crystal & space group & method & result \\
\hline
NaTlSiO4 & Pnma & r²SCAN shifted to the HSE06 gap & refractive index extrapolated to infinite wavelength 1.85; ε$_∞$ 3.43; RI at 589 nm 1.90; long-wavelength refractive-index anisotropy 0.068; Δn at 589 nm 0.089; V$_d$ 21 \\
tetragonal BaCu$_2$GaGe & P4/nmm & DFT-r2SCAN & mean atoms-in-molecules (AIM) charge on Ba 1.22 e; mean atoms-in-molecules (AIM) charge on Cu -0.29 e; mean atoms-in-molecules (AIM) charge on Ga -0.09 e; mean atoms-in-molecules (AIM) charge on Ge -0.55 e \\